{"compound": "Ni-Au-Ag-In compound NiAu2AgIn2", "space_group": "R3m, no. 160", "method": "r²SCAN", "E_f [eV per atom]": 0.00}
{"compound": "vanadium ruthenium germanide (VRu4Ge3)", "space_group": "I4/mmm, no. 139", "method": "SCAN", "E_f [eV per atom]": -0.34}
{"compound": "tantalum molybdenum nitride (Ta3MoN2)", "space_group": "P3m1, no. 156", "method": "MS1", "E_f [eV per atom]": -0.53}
{"compound": "Pt-Cu-Al compound Pt4Cu3Al", "space_group": "I4/mmm, no. 139", "method": "OFR2", "remark": "doubtful: it includes the strain energy of another functional's geometry", "E_f [eV per atom]": -0.44}
{"compound": "TaPtS2Se2", "space_group": "Pm", "method": "LDA", "remark": "doubtful: it includes the strain energy of another functional's geometry", "E_f [eV per atom]": -0.64}
{"compound": "Mg2HgSe2Te", "space_group": "Cmc21, no. 36", "method": "PET-MAD-S 1.6 (machine-learned potential)", "E_f [eV per atom]": -0.98}
{"compound": "iron germanide (Fe5Ge3)", "space_group": "I4/mcm, no. 140", "method": "BEEF-vdW", "remark": "doubtful: it includes the strain energy of another functional's geometry", "E_f [eV per atom]": -0.01}
{"compound": "Y2Ge2O7", "space_group": "C2/c, no. 15", "method": "LDA", "remark": "doubtful: it includes the strain energy of another functional's geometry", "E_f [eV per atom]": -2.97}
{"compound": "Sc-Li-Al-Sn compound ScLiAlSn", "space_group": "Pmmm, no. 47", "method": "SevenNet-l3i5 (machine-learned potential)", "remark": "doubtful: it relaxed to a cell whose proportions differ from the given one's by over 8%", "E_f [eV per atom]": -0.44}
{"compound": "TlHF2", "space_group": "P63/mmc, no. 194", "method": "HSE", "E_f [eV per atom]": -1.77}
{"compound": "tantalum vanadium oxide (TaV5O12)", "space_group": "C2/m, no. 12", "method": "GGA-PBEsol", "E_f [eV per atom]": -2.55}
{"compound": "ZnGe3C2", "space_group": "P3m1, no. 156", "method": "SG4", "E_f [eV per atom]": 0.78}
{"compound": "CdHg3Ge2Si2P8", "space_group": "C2, no. 5", "method": "PET-OMAD-S (machine-learned potential)", "E_f [eV per atom]": 0.00}
{"compound": "vanadium tantalum molybdenum carbide (V2Ta3Mo2C7)", "space_group": "R3m, no. 160", "method": "r²SCAN", "E_f [eV per atom]": -0.43}
{"compound": "manganese titanium vanadium oxide (MnTiVO4)", "space_group": "Cm, no. 8", "method": "r²SCAN", "remark": "not the ground state; doubtful: it includes the strain energy of another functional's geometry", "E_f [eV per atom]": -2.57}
{"compound": "calcium hafnium zirconium antimonide (Ca2HfZrSb4)", "space_group": "P2/m, no. 10", "method": "SCAN+rVV10", "remark": "doubtful: it includes the strain energy of another functional's geometry", "E_f [eV per atom]": -0.84}
{"compound": "Co-Sn compound CoSn", "space_group": "P21/c, no. 14", "method": "r²SCAN", "E_f [eV per atom]": 0.29, "experiment": "CoSn (P6/mmm): formation enthalpy = -30.1 kJ/mol (298 K)"}
{"compound": "V-Fe compound VFe3", "space_group": "Pm-3m, no. 221", "method": "LDA", "remark": "doubtful: it includes the strain energy of another functional's geometry", "E_f [eV per atom]": 0.01}
{"compound": "RuRe3", "space_group": "P21/m", "method": "r2SCAN+rVV10", "remark": "doubtful: it includes the strain energy of another functional's geometry", "E_f [eV per atom]": 0.06}
{"compound": "Ga4B3As7", "space_group": "R3m, no. 160", "method": "r²SCAN", "E_f [eV per atom]": -0.09}
{"compound": "Sc4RuCo3", "space_group": "P4/mmm", "method": "SevenNet-l3i5 (machine-learned potential)", "E_f [eV per atom]": -0.45}
{"compound": "titanium tin platinum sulfide (Ti2SnPtS8)", "space_group": "P3m1, no. 156", "method": "rev-vdW-DF2", "E_f [eV per atom]": -0.96}
{"compound": "W-Co-Ni compound WCoNi2", "space_group": "I4/mmm, no. 139", "method": "GGA-PBEsol", "E_f [eV per atom]": -0.10}
{"compound": "iron chromium sulfide (Fe2Cr3S8)", "space_group": "R3m, no. 160", "method": "LAK", "remark": "doubtful: it includes the strain energy of another functional's geometry", "E_f [eV per atom]": -0.57}